MnSn2 [I4/mcm], (101) surface, 6.2 Å film by DFT (r2SCAN) → density of states within about 0.2 eV of the Fermi energy 0.585 states/eV per atom, spin polarization P close to the Fermi level -21.55 %, largest on-site spin moment 3.454 μB
rutile (TiO2), (001) slab, thickness t = 5.9 Å by PW91 → calculated smallest valence-to-conduction band gap at the same k-point 2.681 eV; vs observed: bulk TiO2 (rutile, P42/mnm): smallest direct gap 3.2 eV
hexagonal Na3Bi [P6_3/mmc], (0001) slab, thickness t = 4.8 Å by SevenNet-l3i5 (machine-learned potential) → specific surface energy 0.21 J/m2
Hf2Sn2Se3S5 [Cm], two-dimensional structure, 2 layers thick by HSEsol → calculated smallest valence-to-conduction band gap at the same k-point 0.551 eV
PdAuSn8 [C222], (010) slab, thickness t = 11.8 Å by DFT-PBE → work function φ 4.00 eV
Zn3STe2 [P3m1], (11-20) slab, thickness t = 4.1 Å by rSCAN → calculated band gap E_g 3.01 eV
ferroelectric LiNbO3 [R3c], (11-20) slab, thickness t = 10.3 Å by HSE06@PBE → E_vac − E_CBM 3.08 eV; vs observed: LiNbO3 (R3c): electron affinity 1.5 eV
SnIn [C2/m], (010) slab, thickness t = 11.8 Å by PBEsol+SOC (remark: doubtful) → density of states within about 0.2 eV of the Fermi energy 0.453 states/eV per atom
Sc2BC2 [I4/mmm], point defect V_Sc (q = 0), 25-atom supercell, elemental reference states by DFT (r2SCAN) → defect formation energy 4.92 eV
α-Pt2Si, (100) slab, thickness t = 7.9 Å by DFT-PBE → calculated band gap E_g 0.00 eV
CaMg3O4 [Pm-3m] by MACE-MPA-0 (machine-learned potential) → E_form -2.77 eV atom⁻¹
Pb4Se3S [Pm-3m] by DFT-PBEsol → Θ_D (elastic) 209.0 K
Si6CSn3Ge2 [Cm] by DFT-PBE → average nearest-neighbor distance for tin atoms 2.583 Å, average nearest-neighbor distance for germanium atoms 2.515 Å
Al2Ga4Se3S3, sheet by DFT (LDA) → IP 5.99 eV
HfMoN2 [P-6m2], point defect V_N (q = 0) (next to 3 Hf and 2 Mo), 32 atoms per supercell by DFT (r2SCAN) → density of states within about 0.4 eV of the Fermi energy 0.428 states/eV per atom
rutile-type SiO2, point defect N_O, substituted fraction x = 1/16 by DFT (r2SCAN) (remark: doubtful) → largest on-site spin moment 0.597 μB
Mo3ReS4Te4 [Pm] by PBE+D3(BJ) → E_form -0.50 eV atom⁻¹
SrF2, (110)-oriented film, ca. 8 Å thick, outermost strontium exchanged for calcium by HSE06@PBE → IP 8.67 eV
rutile-type ZrO2 [P4_2/mnm], (100) slab, thickness t = 7.4 Å by DFT (r2SCAN) → IP 7.79 eV
ZrSiC2 [P6_3mc], (10-10) slab, thickness t = 8.8 Å by HSE06@PBE → calculated smallest valence-to-conduction band gap at the same k-point 1.338 eV
beta-GaSe [P6_3/mmc], point defect Ga_Se (q = 0), Se-rich environment, 32 atoms per supercell by MACE-MPA-0+D3(BJ) (machine-learned potential) → defect formation energy 3.89 eV
PtSSe [P2_1/m], point defect V_S (q = 0), 24 atoms per supercell by rev-vdW-DF2 (remark: doubtful: the average over energy may be far from the value at the Fermi level itself, and can even change the other way) → density of states within about 0.4 eV of the Fermi energy 0.261 states/eV per atom
Zr2IrAuSn2 [R3m], (11-20) surface, 11.3 Å film by DFT (LDA) → work function φ 4.49 eV
Ga2AlP2As [P3m1], (11-20) slab, thickness t = 5.9 Å by rSCAN (remark: doubtful: it includes the strain energy of another functional's geometry) → specific surface energy 0.92 J/m2